Computed values

Formula, Space group, Case, experiment, Theory, Result
V, "Pm-3n, No. 223", -, "V (A2, Im-3m): shear modulus = 46.7 GPa; V (Im-3m): Poisson's ratio = 0.36 (293 K); V (bcc, Im-3m): Young's modulus = 128 GPa (298 K), longitudinal speed of sound = 6000 m/s", DFT (PBEsol), DOS near EF (about ±0.2 eV) 1.321 states/eV per atom; Voigt–Reuss–Hill shear modulus 35.27 GPa; polycrystalline Young's modulus (Hill) 99.85 GPa; energy relative to the body-centred cubic (bcc) structure 51.17 meV per atom; Poisson's ratio from the Hill-averaged bulk and shear moduli 0.415; longitudinal wave velocity of the polycrystalline aggregate 6.173 km s⁻¹
Ti2Ni3, "C2/m, No. 12", on the lattice of Ti2Pt3, -, DFT (PBEsol), DOS near EF (about ±0.2 eV) 1.143 states/eV per atom